Computed values

Task: estimate the RPBE result for AlAs (F-43m, cubic) (under equibiaxial tensile strain in the (100) plane, relaxed along the normal).
Answer: true stress averaged over the two in-plane directions at ε_biax = 12% 8.88 GPa, true stress averaged over the two in-plane directions at ε_biax = 14% 9.83 GPa, true stress averaged over the two in-plane directions at ε_biax = 16% 10.7 GPa, true stress averaged over the two in-plane directions at ε_biax = 18% 11.4 GPa, true stress averaged over the two in-plane directions at ε_biax = 20% 11.8 GPa and true stress averaged over the two in-plane directions at ε_biax = 22% 11.6 GPa